α-cristobalite SiO2(101) surface with 4.9 single silanol groups per nm², band of the O-H stretch of hydrogen-bonded OH bonded to Si (one mode per cell) at the reacting site after the step O-MoOCl3* + NH3 → O-MoOCl2(NH2)* + HCl (earlier: MoOCl4 binds at O-H and loses Cl as HCl), in-plane cell area of 1.6 nm² | DFT-PBEsol (remark: the product may have lower forms) | mean internuclear distance r of the bonds taking part in the stretch: 0.997 angstrom